Sr3MgCdSb2Te2 (P2/m) by r²SCAN+rVV10 -> net spin moment 0.00 Bohr magnetons per atom
Ni<sub>2</sub>Zr<sub>2</sub>Hf (C2/m, no. 12) by r2SCAN meta-GGA -> B<sub>0</sub> 129 GPa